First-principles data

rev-vdW-DF2 on r²SCAN+rVV10 geometries gives the reaction Si-F + HBr → Si-Br + HF of one molecule with one Si-F bond in 7 at.% F-doped silica glass (SiOF) modeled as Si36F8O68 (at one 1.58 Å bond picked as typical, with the attacked Si bonded to F at 1.58, O at 1.60, O at 1.62 and O at 1.62 Å, and the leaving F to 1 Si) (remark: barely checked against measurements; the glass is a bond-switching model; probably about 0.2 eV too low, to judge by coupled cluster on molecules) a transition-state energy relative to the gas-phase molecule and pristine glass of 1.55 eV and an activation barrier ΔE‡ referenced to the molecule's most stable precursor state at the bond of 1.92 eV.